We ran rev-vdW-DF2//r²SCAN+rVV10 on the etch step (*O)2SiF2 + H2S(g) → (*O)SiF2(SH) + *OH (H2S breaking the Si-O back bond; once the site has reacted with 1 HF) on a-SiO₂ (4.1 OH/nm²) (at the Si that starts bonded to F at 1.57, F at 1.58, O at 1.60 and O at 1.61 Å, whose 1.61 Å bond breaks, 1.45 nm² cell) (remark: r2SCAN+rVV10 missed its lab check on barriers; one patch of a glass that a learned potential made; one site of one small amorphous model; the surface is metastable, as it has a lower form) and found that its E_act (adsorbed reactants → TS) is 1.58 eV, its transition-state energy relative to the separated reactants is 1.19 eV and its Ea (reverse) is 0.96 eV. When the reaction SiH2Cl* + H* → SiH2* + HCl(g) (elimination from an adsorbed fragment; the group's Cl leaves with the other site's H, and its Si atom bonds to that site) at the two atoms of one dimer (Si-SiH2Cl and Si-H) on otherwise H-covered Si(001)-2×1 (2.36 nm² cell) is calculated with HSE06-D3(BJ)//r²SCAN+rVV10 (remark: not checked against measurements), the activation energy from the start of the reaction path is 2.63 eV and the Ea,rev (from adsorbed products) is 0.71 eV.